According to rev-vdW-DF2, the reaction Rh(CH2CHCH2)(CO)2* → Rh(CO)2* + CH2CHCH2* on Si-terminated MnP-type RhSi(011) (axes b < a < c) precovered with 3.8 N(CH3)2 per nm² (cell cross-section 1.58 nm^2) (remark: the saddle is mainly another motion than the bond's breaking) has a breaking Rh-C bond distance at the TS of 3.44 Å, a transition-state imaginary-mode wavenumber with immobile slab atoms, sign dropped of 100 cm-1, a net Bader charge on the adsorbate in the activated complex of -1.41 e and a ZPE correction to Ea,fwd of -0.06 eV.